{"formula": "amorphous SiO2 with 4.1 OH groups/nm²", "case": "surface O atom (bonded to Si, and to Zr of the adsorbate; accepting an H bond from O; 0.6 Å below the adsorbate-free surface's top heavy atom; one of 2 alike) beside the adsorbed product of the step O-H* + O-Zr(C5H5)(NMe2)2* → (O)2Zr(C5H5)(NMe2)* + HNMe2 (earlier: ZrCp(NMe2)3 binds at O-H and loses NMe2 as HNMe2), at a coverage of 0.69/nm²", "xc": "r²SCAN on r²SCAN+rVV10 geometries", "remark": "one small patch, and a learned potential made the glass; the surface is metastable, as it has a lower form; the product may have lower forms", "Bader charge of O (ground state) [e]": -1.48, "Bader charge of O (with the core hole, counting its charge) [e]": -0.85, "range of the initial-state O 1s shifts over the like atoms (highest less lowest) [eV]": 0.09}